First-principles data

Task: estimate the r²SCAN+rVV10 result for trigonal BaMg2P2 (P-3m1, no. 164).
Answer: shear elastic modulus 42 GPa and Young's modulus 100 GPa

Q: What does a photodiode's simulation (drift-diffusion, with HSE06's gap and AMSET on r²SCAN's bands) give for monoclinic TlTeI3 (P2_1/c, no. 14) (wavelength: 355, thickness: 2000, diameter: 50, bias: 3, gap: HSE06, bands: semilocal)?
A: The photodetector bandwidth is 0.28 GHz, the quantum efficiency under 355 nm illumination is 100 %, the bandwidth-efficiency product is 0.28 GHz and the saturation current density J_sat is 22.9 A/cm².

Task: estimate the r2SCAN result for tetragonal MnCo3Ga4 (P4/mmm, no. 123).
Answer: formation energy per atom -0.17 eV/atom

Task: estimate the HSE06 result for tetragonal ordered Mg0.2Hg0.8Se (I-4m2, no. 119).
Answer: calculated min. direct gap 0.41 eV

Task: estimate the r²SCAN+rVV10 result for the tetragonal Cu2AlBSe4(110) surface (I-4, no. 82).
Answer: surface energy γ 0.96 J/m²

Task: estimate the r²SCAN+rVV10 result for monoclinic Bi2CuSe3Cl (C2/m, no. 12).
Answer: magnetic moment 0.00 Bohr magnetons per atom

Task: estimate the r²SCAN+U result for cubic Mg6FeO8 (Fm-3m, no. 225).
Answer: bulk modulus B_0 153 GPa

Task: estimate the PBEsol, quasi-harmonic to first order result for rhombohedral cadmium carbodiimide (R-3m, no. 166).
Answer: α_L (directional mean, 300 K, PBEsol) 11.2 10⁻⁶/K, linear thermal expansivity α averaged from 300 K to 1000 K using the PBEsol functional 12.1 10⁻⁶/K, average Grüneisen parameter at 300 K (PBEsol) 1.33 and isochoric thermal pressure coefficient at 300 K calculated with the PBEsol functional 2.94 MPa/K

Q: What does r2SCAN give for orthorhombic Hf8Ni4N (Imma, no. 74)?
A: The shear elastic modulus is 71 GPa and the Young's modulus is 184 GPa.

Q: What does HSE06 give for orthorhombic Y3AlO6 (Cmc2_1, no. 36) (wavelength: 589)?
A: The HSE06 refractive index at 589 nm is 1.86 and the HSE06 birefringence at 589 nm is 0.017.

Q: What does isotropic Eliashberg theory in r²SCAN give for Cu6Zn2Ge (Cmcm)?
A: The r2SCAN superconducting transition temperature from isotropic Eliashberg theory is 0.0 K.

Q: What does r2SCAN give for tetragonal LaPtAl3 (I4mm, no. 107)?
A: The formation energy per atom is -0.92 eV/atom.

Q: What does Boltzmann equation in r²SCAN+rVV10 give for tetragonal ordered Mg0.5Hg0.5Te (I-42d, no. 122) (temperature: 300)?
A: The average lattice thermal conductivity at 300 K from the Boltzmann transport equation with r2SCAN is 0.69 W/m·K, the lattice contribution to the thermal conductivity along the least conducting axis at 300 K, calculated by solving the BTE with the r²SCAN functional is 0.68 W/m·K, the ratio of largest to smallest principal lattice thermal conductivity at 300 K from the phonon Boltzmann equation at the r²SCAN level is 1.06, the ⟨Γ/ω⟩ (phonon BTE, r2SCAN, 300 K) is 4.98 % and the relative coherence contribution to the lattice thermal conductivity at 300 K (BTE, r2SCAN) is 12.51 %.

Task: estimate the HSEsol result for tetragonal Li2CdTiO4 (I-42m, no. 121).
Answer: formation energy per atom -2.33 eV/atom

Task: estimate the r2SCAN result for trigonal TaNb2VTe8 (P-3m1, no. 164).
Answer: mean absorption cross section per unit volume of a small sphere in water at wavelengths from 400 to 700 nm 15.3 μm² per μm³

Q: What does r²SCAN+rVV10 give for AgMg2AlS4 (Pmn21)?
A: The calculated density is 2.97 g/cm3, the ΔE vs. competing phases is 22 meV atom⁻¹ and the E_coh is 4.13 eV/atom.